Computed values

We ran GW (G0W0@PBE) on ordered AlAs0.5P0.5 [P-4m2] and found that its calculated energy gap is 1.9 eV.